Simulation summary

Crystal & System & Method & Remark & Number of contacts from film O to electrode W, normalized by interface area [per nm²] & d$_{min}$(O_film–W_electrode) [Å] & Average O–W contact length (O in the film, W in the electrode) [Å] & Number of contacts from film Hf to electrode W, normalized by interface area [per nm²] & d$_{min}$(Hf_film–W_electrode) [Å] & Average Hf–W contact length (Hf in the film, W in the electrode) [Å] \\
\hline
orthorhombic (Pca2_1) HfO$_2$(001) ferroelectric capacitor with W(110) electrodes at zero bias & 8 cation planes thick, bcc W strained to fit the film, abrupt single-domain model, polarization counted from cubic fluorite, with 1/2 N added for each outermost cation at its top interface, polarized away from the top interface, at the interface that the polarization points toward & r2SCAN+rVV10 & not checked against measurements & 8.9 & 2.02 & 2.10 & 30.6 & 2.82 & 3.27 \\